Calculated properties

## the gas-phase dissociation SnClBr2 → SnBr2 + Cl
CCSD(T)//ωB97X-D3(BJ) results
remark: not checked against measurements
bond strength (BDE, 0 K): 1.87 eV

## dissociation of gaseous TaCl(NH$_{2}$) into TaCl and NH$_{2}$
ωB97M-V//ωB97X-D3(BJ) results
remark: not checked against measurements; a ground state's spin is unsure; spin-contaminated
bond strength (BDE, 0 K): 4.59 eV

## gas-phase dissociation SeMeBr → SeBr + CH3
CCSD(T)//ωB97X-D3(BJ) results
remark: not checked against measurements
bond strength (BDE, 0 K): 2.54 eV

## gas-phase dissociation PH2(OtBu) → PH(OtBu) + H
r2SCAN-D4//ωB97X-D3(BJ) results
remark: not checked against measurements
bond strength (BDE, 0 K): 3.08 eV

## gas-phase dissociation Ir(hfac)(CO)2 → Ir(hfac)(CO) + CO, hfac: hexafluoroacetylacetonato
r2SCAN-D4//ωB97X-D3(BJ) results
remark: not checked against measurements
bond strength (BDE, 0 K): 3.22 eV

## gas-phase dissociation BCl2(SMe) → BCl2 + SMe
PBE0-D3(BJ)//ωB97X-D3(BJ) results
remark: not checked against measurements
bond strength (BDE, 0 K): 4.35 eV

## reaction SnClI$_{2}$(g) → SnClI(g) + I(g)
PBE0-D3(BJ)//ωB97X-D3(BJ) results
remark: not checked against measurements
bond strength (BDE, 0 K): 1.04 eV

## gas-phase dissociation B(OEt)3 → B(OEt)2 + OEt
ωB97M-V//ωB97X-D3(BJ) results
remark: not checked against measurements; a structure keeps a stray imaginary mode
bond strength (BDE, 0 K): 5.80 eV